Relaxed structures from a DFT study of N at the Σ3 (112)[1-10] symmetric tilt grain boundary in bcc Ta

They can include metastable forms and reference structures, such as a clean host or a free molecule. Learned potentials proposed many of the starting structures, and made any amorphous part.

A periodic cell (NTa108), relaxed in r2SCAN with the first 12 atoms held:
109
Lattice="9.3474 0 0 4.6737 8.5862 0 0 0 24.359" pbc="T T T"
Ta 1.168 1.592 0.673
Ta 5.842 1.592 0.673
Ta 5.842 4.454 0.673
Ta 10.516 4.454 0.673
Ta 5.842 7.316 0.673
Ta 10.516 7.316 0.673
Ta 3.505 0.161 23.686
Ta 8.179 0.161 23.686
Ta 3.506 3.023 23.686
Ta 8.179 3.023 23.686
Ta 3.506 5.885 23.686
Ta 8.179 5.885 23.686
Ta 3.505 0.754 2.071
Ta 8.179 0.755 2.072
Ta 3.506 3.617 2.07
Ta 8.179 3.619 2.065
Ta 8.179 6.479 2.072
Ta 12.853 6.479 2.074
Ta 5.849 2.678 3.374
Ta 10.511 2.678 3.374
Ta 5.846 5.541 3.377
Ta 10.515 5.542 3.376
Ta 5.839 8.401 3.382
Ta 10.52 8.403 3.382
Ta 3.508 1.723 4.714
Ta 8.181 1.721 4.729
Ta 3.508 4.588 4.716
Ta 8.183 4.581 4.721
Ta 8.182 7.448 4.726
Ta 12.855 7.446 4.744
Ta 1.173 0.778 6.078
Ta 5.847 0.779 6.077
Ta 5.857 3.645 6.062
Ta 10.51 3.644 6.064
Ta 5.857 6.511 6.082
Ta 10.513 6.511 6.082
Ta 3.513 2.681 7.364
Ta 8.185 2.684 7.43
Ta 3.512 5.558 7.419
Ta 8.187 5.558 7.429
Ta 8.186 8.418 7.424
Ta 12.86 8.418 7.453
Ta 1.179 1.732 8.76
Ta 5.848 1.733 8.76
Ta 5.894 4.615 8.755
Ta 10.481 4.612 8.755
Ta 5.874 7.47 8.791
Ta 10.501 7.469 8.79
Ta 3.514 3.82 9.881
Ta 8.188 0.793 10.106
Ta 3.514 0.87 10.144
Ta 8.188 3.623 10.1
Ta 8.188 6.495 10.11
Ta 12.863 6.578 10.104
N 3.514 2.55 11.513
Ta 5.761 2.715 11.488
Ta 10.614 2.715 11.488
Ta 5.854 5.604 11.501
Ta 10.523 5.605 11.5
Ta 5.862 8.447 11.524
Ta 10.514 8.447 11.524
Ta 8.185 1.289 12.85
Ta 8.185 4.105 12.839
Ta 3.513 4.194 12.889
Ta 8.186 6.926 12.878
Ta 12.86 7.056 12.869
Ta 3.512 1.183 13.041
Ta 1.153 2.109 14.284
Ta 5.872 2.108 14.284
Ta 5.852 4.972 14.252
Ta 10.52 4.971 14.251
Ta 5.867 7.833 14.277
Ta 10.506 7.833 14.277
Ta 8.187 0.206 15.585
Ta 3.513 3.077 15.571
Ta 8.187 3.062 15.581
Ta 3.513 5.932 15.56
Ta 8.188 5.907 15.585
Ta 3.514 0.176 15.657
Ta 5.85 4.037 16.924
Ta 10.52 4.037 16.923
Ta 5.842 6.896 16.931
Ta 10.529 6.895 16.931
Ta 1.166 1.175 16.95
Ta 5.857 1.175 16.951
Ta 3.51 2.139 18.29
Ta 8.183 2.13 18.286
Ta 3.51 4.997 18.271
Ta 8.183 4.99 18.279
Ta 8.183 7.857 18.294
Ta 12.856 7.853 18.288
Ta 1.167 0.236 19.637
Ta 5.846 0.235 19.638
Ta 5.846 3.097 19.632
Ta 10.516 3.097 19.632
Ta 5.843 5.958 19.629
Ta 10.518 5.957 19.629
Ta 3.505 1.208 20.985
Ta 8.178 1.206 20.984
Ta 3.505 4.066 20.975
Ta 8.178 4.07 20.976
Ta 8.179 6.929 20.981
Ta 12.852 6.928 20.982
Ta 5.843 2.159 22.291
Ta 10.515 2.159 22.291
Ta 5.842 5.02 22.285
Ta 10.516 5.02 22.285
Ta 5.842 7.883 22.29
Ta 10.516 7.882 22.29

A periodic cell (NTa108), relaxed in r2SCAN with the first 12 atoms held:
109
Lattice="9.3474 0 0 4.6737 8.5862 0 0 0 24.359" pbc="T T T"
Ta 1.168 1.592 0.673
Ta 5.842 1.592 0.673
Ta 5.842 4.454 0.673
Ta 10.516 4.454 0.673
Ta 5.842 7.316 0.673
Ta 10.516 7.316 0.673
Ta 3.505 0.161 23.686
Ta 8.179 0.161 23.686
Ta 3.506 3.023 23.686
Ta 8.179 3.023 23.686
Ta 3.506 5.885 23.686
Ta 8.179 5.885 23.686
Ta 3.501 0.755 2.071
Ta 8.175 0.754 2.072
Ta 3.5 3.618 2.073
Ta 8.175 3.616 2.073
Ta 8.172 6.478 2.071
Ta 12.848 6.479 2.073
Ta 5.835 2.679 3.383
Ta 10.508 2.679 3.383
Ta 5.834 5.54 3.383
Ta 10.506 5.542 3.382
Ta 5.834 8.402 3.379
Ta 10.507 8.404 3.378
Ta 3.496 1.724 4.726
Ta 8.171 1.724 4.731
Ta 3.496 4.585 4.731
Ta 8.168 4.585 4.734
Ta 8.167 7.446 4.729
Ta 12.842 7.448 4.727
Ta 1.161 0.776 6.072
Ta 5.828 0.78 6.072
Ta 5.832 3.639 6.089
Ta 10.506 3.638 6.085
Ta 5.831 6.498 6.082
Ta 10.498 6.502 6.076
Ta 3.494 2.695 7.435
Ta 8.167 2.69 7.436
Ta 3.492 5.552 7.421
Ta 8.162 5.55 7.438
Ta 8.164 8.414 7.426
Ta 12.839 8.417 7.421
Ta 1.156 1.727 8.773
Ta 5.824 1.748 8.776
Ta 5.829 4.608 8.803
Ta 10.51 4.593 8.785
Ta 5.826 7.461 8.784
Ta 10.481 7.462 8.762
Ta 12.826 6.519 10.033
Ta 3.48 0.796 10.072
Ta 8.137 0.798 10.08
Ta 3.501 3.659 10.116
Ta 8.167 3.657 10.079
Ta 8.153 6.511 10.094
Ta 5.83 2.829 11.509
Ta 10.528 2.804 11.496
Ta 10.498 5.648 11.491
Ta 5.809 8.573 11.477
Ta 10.428 8.564 11.465
Ta 5.783 5.705 11.596
Ta 12.655 7.216 12.668
Ta 8.169 1.397 12.819
Ta 8.226 4.185 12.82
Ta 3.476 1.295 12.85
Ta 3.505 4.215 12.9
Ta 8.171 7.019 12.857
N 4.659 5.966 13.522
Ta 1.191 2.138 14.235
Ta 5.801 7.754 14.194
Ta 5.833 2.07 14.255
Ta 10.521 5.008 14.253
Ta 10.475 7.87 14.253
Ta 6.085 4.797 14.396
Ta 8.185 0.22 15.547
Ta 3.571 5.953 15.478
Ta 3.503 0.218 15.574
Ta 3.531 3.069 15.583
Ta 8.228 3.058 15.595
Ta 8.257 5.958 15.618
Ta 1.173 1.177 16.893
Ta 5.86 1.169 16.931
Ta 10.557 4.049 16.924
Ta 5.872 6.894 16.918
Ta 10.546 6.917 16.928
Ta 5.877 4.013 17.004
Ta 3.51 2.134 18.271
Ta 8.202 2.115 18.289
Ta 3.521 5 18.269
Ta 8.216 4.992 18.299
Ta 12.87 7.847 18.255
Ta 8.193 7.861 18.275
Ta 1.173 0.237 19.611
Ta 5.854 0.23 19.62
Ta 5.856 3.09 19.645
Ta 10.531 3.1 19.632
Ta 5.853 5.959 19.627
Ta 10.532 5.959 19.629
Ta 3.505 1.206 20.971
Ta 8.186 1.206 20.977
Ta 3.509 4.069 20.977
Ta 8.192 4.073 20.981
Ta 8.184 6.935 20.976
Ta 12.859 6.93 20.968
Ta 5.845 2.156 22.287
Ta 10.52 2.159 22.287
Ta 5.846 5.019 22.287
Ta 10.524 5.021 22.29
Ta 5.843 7.883 22.281
Ta 10.52 7.882 22.283

A periodic cell (NTa108), relaxed in r2SCAN with the first 12 atoms held:
109
Lattice="9.3474 0 0 4.6737 8.5862 0 0 0 24.359" pbc="T T T"
Ta 1.168 1.592 0.673
Ta 5.842 1.592 0.673
Ta 5.842 4.454 0.673
Ta 10.516 4.454 0.673
Ta 5.842 7.316 0.673
Ta 10.516 7.316 0.673
Ta 3.505 0.161 23.686
Ta 8.179 0.161 23.686
Ta 3.506 3.023 23.686
Ta 8.179 3.023 23.686
Ta 3.506 5.885 23.686
Ta 8.179 5.885 23.686
Ta 3.509 0.748 2.07
Ta 8.183 0.744 2.077
Ta 3.504 3.606 2.075
Ta 8.185 3.609 2.072
Ta 8.189 6.473 2.07
Ta 12.856 6.47 2.075
Ta 5.849 2.654 3.384
Ta 10.518 2.663 3.393
Ta 5.853 5.515 3.365
Ta 10.527 5.524 3.38
Ta 5.848 8.385 3.381
Ta 10.528 8.383 3.38
Ta 3.515 1.703 4.726
Ta 8.19 1.69 4.749
Ta 8.201 4.547 4.719
Ta 3.512 4.565 4.734
Ta 8.214 7.422 4.715
Ta 12.867 7.428 4.74
Ta 5.878 6.446 6.004
Ta 1.193 0.744 6.08
Ta 5.863 0.759 6.077
Ta 5.855 3.6 6.07
Ta 10.524 3.617 6.105
Ta 10.559 6.488 6.087
Ta 3.492 2.669 7.428
Ta 8.175 2.66 7.444
Ta 3.539 5.529 7.428
Ta 8.233 5.504 7.42
Ta 8.258 8.399 7.395
Ta 12.914 8.404 7.532
Ta 6.089 7.242 8.636
Ta 1.126 1.637 8.812
Ta 5.773 1.739 8.777
Ta 5.841 4.521 8.78
Ta 10.563 4.58 8.797
Ta 10.531 7.445 8.805
N 4.665 8.412 9.48
Ta 3.491 0.753 10.1
Ta 3.479 3.622 10.1
Ta 8.183 3.721 10.103
Ta 8.249 6.478 10.132
Ta 12.906 6.595 10.081
Ta 7.926 1.019 10.285
Ta 5.763 8.487 11.418
Ta 5.772 2.786 11.541
Ta 10.502 2.763 11.517
Ta 5.851 5.636 11.512
Ta 10.531 5.612 11.52
Ta 10.437 8.471 11.583
Ta 3.453 1.3 12.856
Ta 8.156 4.146 12.868
Ta 3.487 4.183 12.861
Ta 8.141 7.019 12.877
Ta 12.831 7.034 12.874
Ta 8.146 1.29 12.977
Ta 5.816 7.886 14.243
Ta 5.793 2.158 14.282
Ta 10.505 2.166 14.272
Ta 5.822 5.026 14.254
Ta 10.492 5.015 14.268
Ta 10.486 7.879 14.293
Ta 3.473 0.245 15.578
Ta 8.163 0.235 15.606
Ta 3.486 3.11 15.585
Ta 8.162 3.109 15.58
Ta 3.489 5.966 15.583
Ta 8.156 5.972 15.574
Ta 1.153 1.212 16.934
Ta 5.818 1.214 16.937
Ta 5.824 4.077 16.93
Ta 10.502 4.074 16.93
Ta 5.827 6.938 16.921
Ta 10.494 6.934 16.932
Ta 3.488 2.164 18.285
Ta 8.162 2.167 18.282
Ta 3.492 5.026 18.281
Ta 8.162 5.027 18.274
Ta 8.159 7.887 18.282
Ta 12.838 7.89 18.283
Ta 1.155 0.257 19.632
Ta 5.826 0.258 19.631
Ta 5.829 3.12 19.63
Ta 10.502 3.12 19.633
Ta 5.829 5.982 19.629
Ta 10.501 5.983 19.627
Ta 3.495 1.221 20.981
Ta 8.168 1.223 20.979
Ta 3.495 4.084 20.977
Ta 8.168 4.085 20.976
Ta 8.167 6.945 20.979
Ta 12.842 6.946 20.979
Ta 5.838 2.169 22.288
Ta 10.512 2.17 22.288
Ta 5.838 5.032 22.286
Ta 10.51 5.031 22.285
Ta 5.836 7.893 22.289
Ta 10.51 7.893 22.286

A periodic cell (NTa108), relaxed in r2SCAN with the first 12 atoms held:
109
Lattice="9.3474 0 0 4.6737 8.5862 0 0 0 24.359" pbc="T T T"
Ta 1.168 1.592 0.673
Ta 5.842 1.592 0.673
Ta 5.842 4.454 0.673
Ta 10.516 4.454 0.673
Ta 5.842 7.316 0.673
Ta 10.516 7.316 0.673
Ta 3.505 0.161 23.686
Ta 8.179 0.161 23.686
Ta 3.506 3.023 23.686
Ta 8.179 3.023 23.686
Ta 3.506 5.885 23.686
Ta 8.179 5.885 23.686
Ta 3.509 0.734 2.072
Ta 8.186 0.734 2.07
Ta 3.503 3.599 2.086
Ta 8.18 3.589 2.075
Ta 8.184 6.449 2.061
Ta 12.86 6.463 2.07
Ta 10.52 2.636 3.396
Ta 5.843 2.65 3.381
Ta 5.839 5.511 3.385
Ta 10.529 5.491 3.372
Ta 5.849 8.375 3.385
Ta 10.543 8.368 3.367
Ta 3.52 1.678 4.73
Ta 8.19 1.691 4.724
Ta 8.182 4.535 4.721
Ta 8.207 7.379 4.656
Ta 12.888 7.418 4.732
Ta 3.506 4.55 4.756
Ta 5.912 0.749 6.045
Ta 5.82 3.606 6.083
Ta 10.503 3.593 6.091
Ta 10.563 6.439 6.068
Ta 5.864 6.457 6.079
Ta 1.221 0.742 6.182
Ta 8.422 8.169 7.285
Ta 8.104 2.675 7.425
Ta 8.173 5.451 7.436
Ta 3.445 2.574 7.473
Ta 3.527 5.518 7.454
Ta 12.855 8.384 7.452
N 2.321 0.747 8.106
Ta 5.821 1.69 8.796
Ta 5.803 4.555 8.791
Ta 10.503 4.621 8.805
Ta 10.571 7.4 8.824
Ta 5.883 7.509 8.768
Ta 10.262 1.908 8.959
Ta 3.434 0.751 10.028
Ta 3.466 3.622 10.129
Ta 8.113 3.641 10.137
Ta 8.171 6.487 10.112
Ta 12.857 6.477 10.122
Ta 8.098 0.744 10.169
Ta 5.785 2.761 11.531
Ta 5.814 5.634 11.502
Ta 10.492 5.655 11.542
Ta 5.813 8.505 11.534
Ta 10.486 8.495 11.537
Ta 10.467 2.804 11.61
Ta 3.475 1.332 12.863
Ta 8.134 1.361 12.894
Ta 3.482 4.21 12.873
Ta 8.139 4.221 12.891
Ta 8.151 7.069 12.863
Ta 12.83 7.079 12.868
Ta 5.808 2.192 14.281
Ta 10.501 2.189 14.296
Ta 5.816 5.054 14.275
Ta 10.493 5.055 14.275
Ta 5.82 7.915 14.275
Ta 10.49 7.917 14.276
Ta 3.486 0.275 15.582
Ta 8.157 0.274 15.589
Ta 3.489 3.142 15.589
Ta 8.157 3.138 15.594
Ta 3.487 6.002 15.583
Ta 8.159 5.999 15.586
Ta 1.151 1.237 16.936
Ta 5.822 1.234 16.936
Ta 5.825 4.098 16.937
Ta 10.499 4.1 16.936
Ta 5.823 6.962 16.93
Ta 10.498 6.96 16.93
Ta 3.49 2.186 18.285
Ta 8.162 2.185 18.287
Ta 3.49 5.047 18.283
Ta 8.162 5.047 18.283
Ta 8.162 7.91 18.279
Ta 12.836 7.908 18.282
Ta 1.154 0.274 19.631
Ta 5.827 0.273 19.632
Ta 5.829 3.136 19.634
Ta 10.502 3.135 19.633
Ta 5.828 5.998 19.632
Ta 10.501 5.997 19.631
Ta 3.495 1.234 20.979
Ta 8.168 1.234 20.979
Ta 3.496 4.095 20.98
Ta 8.169 4.096 20.981
Ta 8.168 6.958 20.978
Ta 12.841 6.957 20.978
Ta 5.837 2.176 22.289
Ta 10.512 2.177 22.288
Ta 5.837 5.039 22.289
Ta 10.511 5.038 22.288
Ta 5.836 7.9 22.287
Ta 10.51 7.899 22.287

A periodic cell (NTa108), relaxed in r2SCAN with the first 12 atoms held:
109
Lattice="9.3474 0 0 4.6737 8.5862 0 0 0 24.359" pbc="T T T"
Ta 1.168 1.592 0.673
Ta 5.842 1.592 0.673
Ta 5.842 4.454 0.673
Ta 10.516 4.454 0.673
Ta 5.842 7.316 0.673
Ta 10.516 7.316 0.673
Ta 3.505 0.161 23.686
Ta 8.179 0.161 23.686
Ta 3.506 3.023 23.686
Ta 8.179 3.023 23.686
Ta 3.506 5.885 23.686
Ta 8.179 5.885 23.686
Ta 3.505 0.746 2.061
Ta 8.178 0.744 2.074
Ta 3.505 3.607 2.059
Ta 8.179 3.605 2.06
Ta 8.178 6.475 2.075
Ta 12.852 6.469 2.086
Ta 5.854 2.669 3.363
Ta 10.504 2.669 3.363
Ta 5.851 5.538 3.383
Ta 10.508 5.538 3.384
Ta 5.842 8.39 3.385
Ta 10.517 8.391 3.385
Ta 3.507 1.693 4.656
Ta 8.181 1.697 4.735
Ta 3.507 4.587 4.707
Ta 8.181 4.573 4.722
Ta 8.181 7.435 4.746
Ta 12.855 7.439 4.752
Ta 5.899 3.636 6.041
Ta 10.466 3.633 6.042
Ta 1.173 0.748 6.078
Ta 5.844 0.751 6.077
Ta 5.87 6.49 6.094
Ta 10.493 6.49 6.095
Ta 3.51 2.838 7.157
Ta 8.183 2.633 7.448
Ta 8.183 5.496 7.443
Ta 3.509 5.588 7.427
Ta 8.183 8.436 7.499
Ta 12.855 8.39 7.468
Ta 1.268 1.649 8.803
N 3.51 1.66 8.791
Ta 5.753 1.651 8.802
Ta 5.847 4.519 8.776
Ta 10.522 4.519 8.775
Ta 5.847 7.37 8.82
Ta 10.519 7.371 8.82
Ta 8.183 0.681 10.125
Ta 3.51 3.459 10.061
Ta 8.185 3.503 10.111
Ta 8.184 6.304 10.145
Ta 3.51 6.408 10.123
Ta 3.51 0.44 10.4
Ta 5.841 2.667 11.541
Ta 10.527 2.668 11.541
Ta 5.825 5.518 11.519
Ta 10.545 5.517 11.518
Ta 5.794 8.372 11.576
Ta 10.573 8.37 11.577
Ta 8.183 1.286 12.883
Ta 8.182 4.144 12.861
Ta 3.51 4.161 12.861
Ta 8.183 7.026 12.883
Ta 12.857 7.001 12.881
Ta 3.508 1.324 12.964
Ta 5.862 2.15 14.299
Ta 10.503 2.151 14.3
Ta 5.849 5.004 14.278
Ta 10.517 5.004 14.278
Ta 5.843 7.869 14.314
Ta 10.522 7.868 14.314
Ta 3.51 0.227 15.621
Ta 8.184 0.231 15.606
Ta 3.51 3.093 15.59
Ta 8.184 3.1 15.588
Ta 3.51 5.954 15.59
Ta 8.184 5.955 15.589
Ta 5.846 4.061 16.936
Ta 10.519 4.062 16.936
Ta 5.843 6.919 16.944
Ta 10.521 6.919 16.944
Ta 1.169 1.199 16.951
Ta 5.847 1.199 16.95
Ta 3.507 2.156 18.291
Ta 8.18 2.158 18.294
Ta 3.507 5.017 18.285
Ta 8.181 5.018 18.285
Ta 8.18 7.878 18.295
Ta 12.854 7.879 18.293
Ta 1.166 0.251 19.642
Ta 5.843 0.25 19.642
Ta 5.841 3.112 19.636
Ta 10.514 3.112 19.636
Ta 5.841 5.974 19.636
Ta 10.515 5.973 19.635
Ta 3.502 1.217 20.986
Ta 8.176 1.218 20.986
Ta 3.503 4.079 20.98
Ta 8.176 4.08 20.981
Ta 8.176 6.942 20.984
Ta 12.85 6.941 20.984
Ta 5.841 2.165 22.29
Ta 10.514 2.166 22.29
Ta 5.84 5.028 22.29
Ta 10.515 5.028 22.29
Ta 5.841 7.889 22.291
Ta 10.515 7.889 22.291

A periodic cell (NTa108), relaxed in r2SCAN with the first 12 atoms held:
109
Lattice="9.3474 0 0 4.6737 8.5862 0 0 0 24.359" pbc="T T T"
Ta 1.168 1.592 0.673
Ta 5.842 1.592 0.673
Ta 5.842 4.454 0.673
Ta 10.516 4.454 0.673
Ta 5.842 7.316 0.673
Ta 10.516 7.316 0.673
Ta 3.505 0.161 23.686
Ta 8.179 0.161 23.686
Ta 3.506 3.023 23.686
Ta 8.179 3.023 23.686
Ta 3.506 5.885 23.686
Ta 8.179 5.885 23.686
Ta 3.512 0.761 2.066
Ta 8.172 0.761 2.067
Ta 3.51 3.623 2.062
Ta 8.175 3.624 2.062
Ta 8.181 6.484 2.076
Ta 12.851 6.483 2.075
Ta 5.843 2.684 3.369
Ta 10.516 2.691 3.358
Ta 10.516 5.55 3.393
Ta 5.843 5.551 3.384
Ta 5.843 8.412 3.364
Ta 10.515 8.407 3.382
Ta 3.518 1.742 4.705
Ta 8.171 1.741 4.706
Ta 3.517 4.611 4.725
Ta 8.173 4.611 4.725
Ta 8.182 7.464 4.734
Ta 12.855 7.464 4.733
Ta 1.172 0.781 5.993
Ta 10.52 3.671 6.041
Ta 5.846 0.786 6.078
Ta 5.847 3.666 6.07
Ta 5.847 6.53 6.096
Ta 10.52 6.526 6.102
Ta 3.566 2.737 7.389
Ta 8.13 2.735 7.389
Ta 3.534 5.592 7.442
Ta 8.16 5.591 7.442
Ta 8.184 8.436 7.42
Ta 12.858 8.434 7.421
Ta 1.175 1.939 8.49
Ta 5.849 1.723 8.782
Ta 5.848 4.594 8.787
Ta 10.523 4.68 8.769
Ta 5.849 7.533 8.848
Ta 10.522 7.482 8.812
N 1.175 0.765 10.126
Ta 3.414 0.764 10.099
Ta 8.284 0.762 10.101
Ta 3.522 3.636 10.084
Ta 8.177 3.636 10.083
Ta 8.182 6.483 10.138
Ta 12.863 6.482 10.137
Ta 10.523 2.617 11.437
Ta 5.849 2.689 11.493
Ta 5.849 5.486 11.527
Ta 10.522 5.565 11.522
Ta 10.522 8.45 11.524
Ta 5.848 8.276 11.816
Ta 3.526 1.198 12.885
Ta 8.169 1.196 12.886
Ta 3.485 4.057 12.856
Ta 8.209 4.056 12.856
Ta 8.21 6.913 12.925
Ta 12.832 6.913 12.924
Ta 1.173 2.066 14.243
Ta 5.847 2.088 14.256
Ta 5.848 4.923 14.273
Ta 10.521 4.942 14.259
Ta 10.521 7.811 14.276
Ta 5.847 7.76 14.432
Ta 3.533 0.184 15.617
Ta 8.162 0.185 15.617
Ta 3.507 3.035 15.573
Ta 8.187 3.036 15.573
Ta 3.498 5.89 15.602
Ta 8.198 5.89 15.603
Ta 1.173 1.157 16.942
Ta 5.846 1.153 16.941
Ta 5.846 4.005 16.928
Ta 10.52 4.013 16.919
Ta 5.846 6.862 16.977
Ta 10.52 6.872 16.953
Ta 3.506 2.116 18.285
Ta 8.18 2.117 18.286
Ta 3.501 4.975 18.286
Ta 8.187 4.975 18.285
Ta 8.186 7.841 18.301
Ta 12.848 7.842 18.302
Ta 1.168 0.223 19.644
Ta 5.842 0.222 19.644
Ta 5.841 3.084 19.63
Ta 10.516 3.082 19.629
Ta 5.842 5.942 19.644
Ta 10.516 5.943 19.644
Ta 3.503 1.196 20.985
Ta 8.176 1.195 20.986
Ta 3.503 4.056 20.978
Ta 8.178 4.056 20.977
Ta 8.179 6.919 20.988
Ta 12.85 6.918 20.989
Ta 10.515 2.149 22.29
Ta 5.841 2.151 22.289
Ta 5.842 5.009 22.289
Ta 10.515 5.011 22.29
Ta 5.842 7.872 22.29
Ta 10.515 7.876 22.294

A periodic cell (NTa107), relaxed in r2SCAN with the first 12 atoms held:
108
Lattice="9.3474 0 0 4.6737 8.5862 0 0 0 24.359" pbc="T T T"
Ta 1.168 1.592 0.673
Ta 5.842 1.592 0.673
Ta 5.842 4.454 0.673
Ta 10.516 4.454 0.673
Ta 5.842 7.316 0.673
Ta 10.516 7.316 0.673
Ta 3.505 0.161 23.686
Ta 8.179 0.161 23.686
Ta 3.506 3.023 23.686
Ta 8.179 3.023 23.686
Ta 3.506 5.885 23.686
Ta 8.179 5.885 23.686
Ta 3.504 0.753 2.079
Ta 8.178 0.753 2.075
Ta 3.505 3.612 2.074
Ta 8.178 3.612 2.08
Ta 8.179 6.479 2.08
Ta 12.853 6.476 2.082
Ta 5.843 2.674 3.393
Ta 10.516 2.674 3.393
Ta 5.841 5.536 3.383
Ta 10.516 5.537 3.382
Ta 5.843 8.398 3.39
Ta 10.516 8.398 3.39
Ta 3.507 1.701 4.73
Ta 8.181 1.713 4.748
Ta 3.506 4.577 4.729
Ta 8.181 4.574 4.741
Ta 12.854 7.445 4.743
Ta 8.181 7.443 4.758
Ta 1.179 0.761 6.108
Ta 5.838 0.761 6.108
Ta 5.856 3.628 6.103
Ta 10.508 3.628 6.102
Ta 5.851 6.483 6.074
Ta 10.511 6.484 6.074
Ta 3.509 2.689 7.373
Ta 3.51 5.521 7.446
Ta 8.183 5.558 7.425
Ta 12.857 8.423 7.434
Ta 8.183 2.684 7.46
Ta 8.184 8.428 7.507
Ta 5.794 7.405 8.744
Ta 10.572 7.406 8.744
Ta 1.239 1.7 8.82
Ta 5.784 1.701 8.82
Ta 5.851 4.556 8.804
Ta 10.516 4.556 8.803
Ta 8.185 0.776 10.066
Ta 3.51 3.499 10.07
Ta 8.185 3.634 10.088
Ta 12.858 6.472 10.088
Ta 8.184 6.764 10.13
Ta 6.05 8.517 11.388
Ta 10.319 8.517 11.388
Ta 5.898 2.795 11.529
Ta 10.475 2.796 11.529
Ta 5.853 5.644 11.497
Ta 10.518 5.643 11.496
N 8.185 8.355 11.462
Ta 8.184 1.278 12.802
Ta 3.51 1.365 12.802
Ta 3.511 4.231 12.786
Ta 12.856 7.056 12.791
Ta 8.184 4.1 12.888
Ta 8.183 6.917 13.033
Ta 1.182 2.127 14.246
Ta 5.836 2.128 14.245
Ta 5.856 4.995 14.243
Ta 10.513 4.994 14.243
Ta 5.83 7.86 14.215
Ta 10.539 7.859 14.215
Ta 3.511 0.233 15.533
Ta 8.185 0.214 15.539
Ta 3.511 3.096 15.525
Ta 8.185 3.062 15.575
Ta 3.51 5.949 15.554
Ta 8.185 5.921 15.629
Ta 1.172 1.187 16.901
Ta 5.845 1.188 16.901
Ta 5.835 4.049 16.914
Ta 10.531 4.048 16.915
Ta 5.835 6.916 16.92
Ta 10.533 6.916 16.92
Ta 3.508 2.145 18.25
Ta 8.181 2.142 18.26
Ta 3.507 5.004 18.272
Ta 8.182 5.008 18.275
Ta 8.182 7.873 18.262
Ta 12.855 7.865 18.258
Ta 1.167 0.243 19.613
Ta 5.845 0.242 19.613
Ta 5.841 3.104 19.616
Ta 10.518 3.104 19.616
Ta 5.839 5.969 19.62
Ta 10.52 5.968 19.62
Ta 3.504 1.21 20.963
Ta 8.178 1.214 20.964
Ta 3.504 4.073 20.973
Ta 8.178 4.074 20.973
Ta 8.178 6.938 20.973
Ta 12.852 6.937 20.973
Ta 5.841 2.165 22.278
Ta 10.516 2.165 22.278
Ta 5.841 5.026 22.283
Ta 10.517 5.026 22.283
Ta 5.841 7.888 22.283
Ta 10.516 7.888 22.284

A slab (NTa108, net moment 4.5 μB), relaxed in r2SCAN with the first 12 atoms held:
109
Lattice="9.3474 0 0 4.6737 8.5862 0 0 0 35.62" pbc="T T F"
Ta 3.502 0.194 18.485
Ta 8.176 0.194 18.485
Ta 3.503 3.056 18.485
Ta 8.176 3.056 18.485
Ta 3.503 5.918 18.485
Ta 8.176 5.918 18.485
Ta 1.166 1.617 19.835
Ta 5.839 1.617 19.835
Ta 5.839 4.479 19.835
Ta 10.513 4.479 19.835
Ta 5.839 7.341 19.835
Ta 10.513 7.341 19.835
Ta 1.17 0.149 6.499
Ta 5.844 0.149 6.499
Ta 5.844 3.011 6.499
Ta 10.517 3.011 6.499
Ta 5.844 5.873 6.499
Ta 10.518 5.873 6.499
Ta 3.507 1.324 7.645
Ta 8.181 1.325 7.646
Ta 3.507 4.186 7.645
Ta 8.181 4.187 7.645
Ta 8.181 7.049 7.645
Ta 12.855 7.049 7.645
Ta 5.844 2.191 9.023
Ta 10.518 2.191 9.023
Ta 5.844 5.053 9.023
Ta 10.518 5.053 9.023
Ta 5.844 7.915 9.023
Ta 10.518 7.915 9.023
Ta 3.505 0.297 10.377
Ta 8.179 0.297 10.377
Ta 3.505 3.159 10.377
Ta 8.179 3.159 10.377
Ta 3.506 6.021 10.377
Ta 8.179 6.021 10.377
Ta 1.167 1.266 11.707
Ta 5.841 1.266 11.707
Ta 5.841 4.128 11.706
Ta 10.515 4.128 11.706
Ta 5.841 6.99 11.707
Ta 10.515 6.99 11.707
Ta 3.504 2.215 13.064
Ta 8.178 2.215 13.064
Ta 3.504 5.077 13.064
Ta 8.178 5.077 13.064
Ta 8.178 7.939 13.064
Ta 12.851 7.939 13.064
Ta 1.165 0.298 14.421
Ta 5.839 0.298 14.421
Ta 5.839 3.16 14.421
Ta 10.513 3.16 14.421
Ta 5.839 6.022 14.421
Ta 10.513 6.022 14.421
Ta 3.502 1.267 15.769
Ta 8.175 1.267 15.769
Ta 3.502 4.129 15.768
Ta 8.176 4.129 15.768
Ta 8.175 6.991 15.769
Ta 12.85 6.991 15.769
Ta 5.839 2.214 17.081
Ta 10.513 2.215 17.082
Ta 5.839 5.076 17.081
Ta 10.513 5.076 17.082
Ta 5.839 7.938 17.083
Ta 10.512 7.938 17.083
Ta 3.501 0.749 21.235
Ta 8.175 0.749 21.235
Ta 3.5 3.611 21.232
Ta 8.175 3.611 21.232
Ta 8.175 6.475 21.236
Ta 12.848 6.475 21.236
Ta 5.836 5.527 22.535
Ta 10.51 5.532 22.542
Ta 5.837 8.395 22.549
Ta 5.837 2.659 22.556
Ta 10.511 2.668 22.555
Ta 10.51 8.39 22.553
Ta 3.5 1.698 23.919
Ta 8.172 1.697 23.92
Ta 3.498 4.568 23.896
Ta 8.174 4.569 23.897
Ta 8.176 7.435 23.91
Ta 12.843 7.434 23.91
Ta 1.162 0.724 25.244
Ta 5.837 3.59 25.23
Ta 5.835 6.445 25.208
Ta 10.509 6.465 25.228
Ta 5.836 0.732 25.285
Ta 10.509 3.599 25.263
Ta 3.528 2.64 26.571
Ta 8.145 2.638 26.572
Ta 3.519 5.491 26.579
Ta 8.154 5.491 26.577
Ta 8.169 8.354 26.639
Ta 12.852 8.354 26.638
Ta 1.163 1.885 27.88
Ta 10.51 7.476 27.931
Ta 5.837 4.573 27.964
Ta 10.51 4.691 28.005
Ta 5.836 7.422 27.97
Ta 5.836 1.729 28.076
Ta 3.597 3.395 29.089
Ta 8.07 3.394 29.092
Ta 8.264 6.282 29.095
Ta 12.752 6.284 29.097
Ta 3.218 0.522 29.288
Ta 8.454 0.523 29.286
N 1.163 0.388 29.37
